Calculated properties

Formula  Symmetry  System  Theory  Remark  Result
monoclinic PbSeO4  -  neutral vacancy on the O sublattice (site 3 of 4), 24-atom cell, from the pure elements  mBEEF  doubtful: it includes the strain energy of another functional's geometry  formation energy 1.01 eV
ScTi2PtN  I4/mcm  (100) surface, 5.7 Å film  hybrid DFT (HSE06)  -  computed band gap 0.00 eV
MgB2F8  C2/m, no. 12  2D sheet, 2 layers  HSE12s  -  computed direct gap Eg,dir 11.10 eV
ScNbRuRh  F-43m, no. 216  neutral vacancy on the Ru sublattice, 32-atom cell  DFT (LDA)  -  DOS near EF (about ±0.4 eV) 0.814 states/eV per atom
IrNi5  Cm, no. 8  -  hybrid DFT (HSE06)  doubtful: it includes the strain energy of another functional's geometry  formation enthalpy -0.01 eV atom⁻¹
MoIr3  P6_3/mmc, no. 194  -  DFT (r2SCAN)  -  DOS near EF (about ±0.4 eV) 0.617 states/eV per atom
HfAlC2  P4/mmm, no. 123  neutral vacancy on the Hf sublattice, 32-atom cell  r2SCAN+SOC  -  DOS near EF (about ±0.4 eV) 0.506 states/eV per atom
Sn2Si4C3Ge3  Pm  -  hybrid DFT (HSE06)  doubtful  DOS near EF (about ±0.4 eV) 0.178 states/eV per atom
V9Mo2  C2/m  (110) surface, 11.9 Å film  rev-vdW-DF2  -  DOS near EF (about ±0.2 eV) 1.358 states/eV per atom
Sb2AsS2  C2/m, no. 12  Ga-for-As substitution, 25% Ga  hybrid DFT (HSE06)  -  computed largest spacing between adjacent energy levels near the Fermi level 0.925 eV; computed energy gap between occupied and unoccupied states 0.925 eV
YSc6InN8  C2/m, no. 12  neutral In-on-Sc antisite (site 1 of 3), 32-atom cell, from the pure elements  r2SCAN+SOC  doubtful: it includes the strain energy of another functional's geometry  formation energy 4.54 eV
TiVIn  I4mm  -  DFT (r2SCAN)  -  calculated density 6.732 g/cm3; mean NN distance 2.753 Å; V–neighbour distance averaged over the 4 closest atoms 2.686 Å; Ti–neighbour distance averaged over the 4 closest atoms 2.686 Å